First-principles data

Task: estimate the r2SCAN+SOC result for a BaMgAg(100) slab (#129) (11.7 Å slab).
Answer: γ_surf 0.6 J m-2

Q: What does PBEsol give for a (110) film of YAg2In (roughly 10 Å in thickness, outermost Ag sites occupied by Cu)?
A: The calculated E_g is 0.0 eV.

Task: estimate the r²SCAN result for a Cs2SCl4Br2(101) slab (#139) (11.9 Å slab).
Answer: γ_surf 0.1 J m-2

Q: What does PBEsol give for a CrNbCN(11-20) slab (#160) (7.6 Å slab)?
A: The γ_surf is 2.7 J m-2.

Task: estimate the r²SCAN result for Sr-site La in SrRhAs (#194) (sublattice concentration 1/8).
Answer: unit-cell parameter a 4.194 Å, cell length c 9.042 Å, ⟨d_NN⟩ (dopant site, 12-fold coordination) 3.276 Å and relative change in volume per atom -0.695 %

Q: What does SevenNet-l3i5 (machine-learned potential) give for Cd-site Al in Cu2CdGeSe4 (#7) (sublattice concentration 1/4)?
A: The energy of substitution is -0.6 eV.

Task: estimate the PBEsol+DMFT result for RuCo2NiAl4 (#123).
Answer: largest lasting magnetic moment of any d shell in the paramagnetic regime 0.173 μB, maximum instantaneous local moment of a d shell 1.343 μB and quasi-particle mass in units of the bare band mass 1.370

Task: estimate the r²SCAN result for Sr2MgAu (#123).
Answer: unit-cell parameter a 3.849 Å, cell length c 8.622 Å, volumetric mass density 5.154 g/cc, mean nearest-neighbour (NN) spacing 3.385 Å and shortest interatomic contact 3.290 Å

Task: estimate the LDA result for BaSrCa2Zn2N4 (Amm2).
Answer: bulk modulus K 82 GPa

Task: estimate the r2SCAN+SOC result for Pt5Al (P-62m).
Answer: density of states N(E) averaged over approximately E_F ± 0.2 eV 0.823 states/eV per atom

Q: What does HSE06+BSE give for SrTe3 (P-421m)?
A: The median optical transition energy is 3.212 eV.

Q: What does r²SCAN give for Hf substituting for Sr (next to 8 Ag and 4 Zn) in Sr2Ag3Zn (Fmmm) (1 in 12)?
A: The unit-cell parameter a is 8.075 Å, the b-axis length is 9.333 Å, the cell length c is 16.19 Å, the ⟨d_NN⟩ (dopant site, 12-fold coordination) is 3.119 Å and the relative change in volume per atom is -3.535 %.

Task: estimate the PBEsol+D3(BJ) result for the (100) surface of SrAu2SnS4 (I222) (16.2 Å film).
Answer: VBM depth below vacuum 5.4 eV

Q: What does HISS give for Al-site Zn (next to 12 Sc) in Sc5Al3 (#12) (sublattice concentration 1/12)?
A: The density of states N(E) averaged over approximately E_F ± 0.4 eV is 0.564 states/eV per atom.

Q: What does vdW-DF3-opt2 give for a Ti3Cu4Si2(10-10) slab (#189) (5.2 Å slab)?
A: The density of states N(E) averaged over approximately E_F ± 0.2 eV is 0.964 states/eV per atom.

Q: What does PBEsol give for a Ta3V2C5(100) slab (#12) (8.9 Å slab)?
A: The density of states N(E) averaged over approximately E_F ± 0.2 eV is 0.382 states/eV per atom.

Q: What does PBEsol+DMFT give for MgLa2MnO6 (#148)?
A: The calculated E_g is 2.6 eV.

Q: What does r2SCAN+SOC give for Si substituting for Pd in Pd (Fm-3m) (1 in 27)?
A: The energy of substitution is -1.9 eV.

Task: estimate the LDA result for Mn2GeI6 (#162) (remark: not the ground state).
Answer: highest spin moment of any atom 4.203 μB

Task: estimate the r2SCAN+D3(BJ) result for a neutral interstitial H atom in W2TiMoS8 (#25) (periodic cell with 24 atoms).
Answer: density of states N(E) averaged over approximately E_F ± 0.4 eV 0.180 states/eV per atom

Task: estimate the HSE06 result for a SrNiH6(11-20) slab (#166) (4.7 Å slab).
Answer: electron affinity (EA) 2.5 eV

Task: estimate the WC result for Co-site Rh (12-fold site) in CrCo5As (#123) (sublattice concentration 1/20) (remark: doubtful).
Answer: density of states N(E) averaged over approximately E_F ± 0.4 eV 1.092 states/eV per atom, spin polarization P close to the Fermi level -49.35 %, total magnetization of the cell 6.078 μB and highest spin moment of any atom 1.401 μB

Q: What does PBEsol give for a Ta6Nb5(100) slab (#12) (17.6 Å slab)?
A: The work function Φ is 3.6 eV.

Task: estimate the HSE12 result for the (100) surface of Cs2NbSeCl5 (I4mm) (10.9 Å film).
Answer: electron affinity (EA) 4.1 eV